Rb4Hg2O in C2/m, no. 12 by PBEsol → energy of formation -0.51 eV per atom
V2MoB4 in Immm, no. 71 by HSE06 → theoretical band gap 0.00 eV
PtTa2Se6, tungsten substituting for tantalum in a sheet, site fraction 1/6 by HSE06 (remark: doubtful) → work function 5.09 eV
Ti3VC2Sb2(11-20) surface in P3m1, no. 156, 4.8 Å thick film by r2SCAN+SOC → density of states within about 0.2 eV of the Fermi level 0.538 states/eV per atom
FrLuSe2, (11-20) film, about 8 Å thick (on the ordered crystal's own axes) by r2SCAN → electron affinity 1.80 eV
Au2GeBi2(100) surface in P-1, no. 2, 7.9 Å thick film by HLE17 → theoretical band gap 0.00 eV
Ca2Pd4InSn, (10-10) surface slab, approximately 8 Å thick, with Eu on the outermost Ca sites by HSE06 → work function 3.25 eV
Y4Al2O in I4/mmm by r2SCAN → volume 24.1 Å³ per atom
Li2IrI6 in P-31m by PBEsol (remark: doubtful: it includes the strain energy of another functional's geometry) → energy of formation -0.77 eV per atom
TiV2Se6, sheet by HSE06 (remark: doubtful: this k-mesh is coarse for a metal) → work function 5.36 eV
CoI3 in R-3, no. 148, 2D sheet, 1 monolayer by TM → electron affinity 4.48 eV
Ti2Rh in I4/mmm, no. 139, gallium substituting for rhodium, site fraction 1/9 by r2SCAN+SOC (remark: doubtful: it includes the strain energy of another functional's geometry) → substitution energy 1.30 eV
Ni3CuAl2(110) surface in P4/mmm, no. 123, 8.2 Å thick film by PBEsol → surface energy 1.83 J/m²
Mn3Si4(001) surface in I4/mmm, no. 139, 9.2 Å thick film by MACE-MPA-0 (machine-learned potential) → surface energy 1.74 J/m²
Hf3ZrC2N2 in R3m, no. 160, neutral vacancy on the hafnium sublattice (site 3 of 3), vs. pure elements, 32 atoms/cell by LDA (remark: doubtful: it includes the strain energy of another functional's geometry) → defect formation energy 6.42 eV
HfZrBiSb(11-20) surface in P-3m1, no. 164, 4.1 Å thick film by HSE06 → work function 4.43 eV
ZrPt6Zn5 in Cmmm, (010) surface, 12.0 Å film by r2SCAN → mean distance to the nearest neighbour 2.656 Å, distance between the film's outermost nuclei 10.51 Å, shortest distance between two atoms 2.606 Å
Zn7Al in Fm-3m, no. 225, silicon substituting for aluminum, site fraction 1/4 by r2SCAN → density of states within about 0.4 eV of the Fermi level 0.297 states/eV per atom
Sc3ZnN in R-3c, no. 167 by r2SCAN → energy of formation -1.13 eV per atom
ZrTiAg(100) surface in I4mm, no. 107, 9.3 Å thick film by r2SCAN+SOC → work function 3.40 eV
Ge2Si3C5 in Imm2, no. 44 by rVV10 → density of states within about 0.2 eV of the Fermi level 0.147 states/eV per atom
Ga2TeS in C2/m, no. 12 by rVV10 → volume 27.6 Å³ per atom
Mg2Cd2SeTe3 in R3m, no. 160, vanadium substituting for cadmium (next to 4 Te), site fraction 1/8 by WC (remark: doubtful: it includes the strain energy of another functional's geometry) → substitution energy 1.47 eV
TiCo4Au in F-43m, no. 216, niobium substituting for titanium, site fraction 1/4 by PBEsol (remark: doubtful) → substitution energy 0.41 eV
SnPtSe4 in P-3m1, no. 164, neutral vacancy on the tin sublattice, 24-atom supercell by rev-vdW-DF2 → density of states within about 0.4 eV of the Fermi level 0.327 states/eV per atom
KLiZnO2 in C2/m, no. 12 by PBEsol → volume 12.6 Å³ per atom
Ag5Cu3(100) surface in I4mm, no. 107, 3.9 Å thick film by PBEsol (remark: doubtful) → density of states within about 0.2 eV of the Fermi level 0.282 states/eV per atom
InCdBr3 in Pnma, no. 62, tellurium substituting for bromine (2-fold site), site fraction 1/24 by r2SCAN → substitution energy 1.89 eV
PdSi15O32 in P1, no. 1 by LDA → largest spin moment on one atom 0.764 μB
TmZnSn2 in P4/nmm by PBEsol → energy of formation -0.46 eV per atom
ZrBr2Cl in Amm2, no. 38, neutral vacancy on the bromine sublattice (site 2 of 3), 32-atom supercell by HSE06+D3(BJ) → theoretical widest gap near the Fermi level 0.294 eV, theoretical gap between filled and empty levels 0.000 eV
MgZn2Al2 in I4/mmm, no. 139 by PET-MAD-S 1.6 (machine-learned potential) (remark: without LO-TO splitting) → top optical phonon 337 cm⁻¹